Computed values

C14H14CdN2O5S2 (#15); r2SCAN+rVV10; electron mass (at 9° from the normal to the bc plane) 2.1 m_e; electron mass (along b) 2.5 m_e; electron mass (at 9° from c) 7.8 m_e
Na5ErMo4O16 (#88); r²SCAN; electron mass (in the ab plane) 3.6 m_e; electron mass (along c) 7.1 m_e
C12H12NO2P (#4); r2SCAN+rVV10; electron mass (along b) 3.7 m_e; electron mass (at 11° from the normal to the bc plane) 6.9 m_e; electron mass (at 11° from c) 30 m_e
orthorhombic Li4SnS4; r²SCAN; electron mass (along b) 0.44 m_e; electron mass (along a) 3.0 m_e; electron mass (along c) 3.8 m_e
calcite-type FeBO3; r2SCAN+U; electron mass (in the ab plane) 13 m_e; electron mass (along c) 17 m_e
Sn2(PO4)2(SO4) (Cc); r²SCAN; electron mass (along b) 0.50 m_e; electron mass (at 8° from c) 0.55 m_e; electron mass (at 8° from the normal to the bc plane) 0.66 m_e
Y2ScIn3Se6 (#12); r2SCAN+rVV10; electron mass (along a) 0.58 m_e; electron mass (along b) 0.73 m_e; electron mass (normal to the ab plane) 11 m_e
Ba3CuU2S9 (#8); r2SCAN+rVV10; electron mass (at 4° from [101]) 1.9 m_e; electron mass (along b) 11 m_e; electron mass (at 15° from [10−1]) 13 m_e
Li2AgTiF8 (#65); r²SCAN; electron mass (along a) 9.5 m_e; electron mass (along c) 13 m_e
SrGeO3 (#14); r²SCAN; electron mass (at 6° from the normal to the ab plane) 0.47 m_e; electron mass (across that direction) 0.42 m_e
Sr2MgGe2O7 (#113); r²SCAN; electron mass (in the ab plane) 0.43 m_e; electron mass (along c) 0.44 m_e
BaBe2MnF8 (C2/m); r2SCAN+U; electron mass (at 20° from the normal to the bc plane) 0.57 m_e; electron mass (along b) 0.59 m_e; electron mass (at 20° from c) 0.66 m_e
LaC2BrO6 (#15); r²SCAN; electron mass (at 15° from the normal to the ab plane) 3.4 m_e; electron mass (at 15° from a) 24 m_e; electron mass (along b) 30 m_e
Cu2HfSe3 (#12); r²SCAN; electron mass (along b) 0.36 m_e; electron mass (at 15° from [101]) 1.1 m_e; electron mass (at 29° from c) 2.9 m_e
C14H15N3O4 (P-1); r2SCAN+rVV10; electron mass (at 6° from b) 0.80 m_e; electron mass (at 30° from a) 9.4 m_e; electron mass (at 12° from [10−1]) 15 m_e
Li5AuO4 (#12); r²SCAN; electron mass (at 4° from [101]) 0.72 m_e; electron mass (along b) 1.1 m_e; electron mass (at 4° from [10−1]) 7.1 m_e
C6H8O3 (#14); r2SCAN+rVV10; electron mass (along b) 2.0 m_e; electron mass (at 5° from c) 7.3 m_e
AgCd2PuO6 (#146); r²SCAN; electron mass (in the ab plane) 2.1 m_e
KSc5Se8 (#12); r2SCAN+rVV10; electron mass (along b) 0.60 m_e; electron mass (at 5° from a) 1.3 m_e; electron mass (at 5° from the normal to the ab plane) 2.9 m_e
Na3Al2(PO4)2F3 (#36); r²SCAN; electron mass (along a) 0.52 m_e; electron mass (along b) 0.55 m_e; electron mass (along c) 0.56 m_e
Rb3OBr (Pnma); r2SCAN+rVV10; electron mass (along a) 0.36 m_e; electron mass (along c) 0.37 m_e; electron mass (along b) 0.39 m_e
r-BS (R-3m); r2SCAN+rVV10; electron mass (in the ab plane) 0.35 m_e; electron mass (along c) 1.1 m_e
C7H16F3NO3S (#2); r2SCAN+rVV10; electron mass (at 9° from [01−1]) 0.95 m_e; electron mass (at 12° from [1−1−1]) 1.0 m_e; electron mass (at 17° from [111]) 1.6 m_e
Na5InS4 (#11); r²SCAN; electron mass (along b) 0.30 m_e; electron mass (at 24° from [10−1]) 0.32 m_e; electron mass (at 15° from [101]) 0.35 m_e